2×1-reconstructed H-terminated diamond (001), neutral Si atom on C's site, surface cell area 1.01 nm² / HSE06-D3(BJ)//r²SCAN+rVV10 (remark: r2SCAN+rVV10 missed its lab check) / segregation energy from the ninth atomic layer to the sixth atomic layer (negative if favourable) -0.03 eV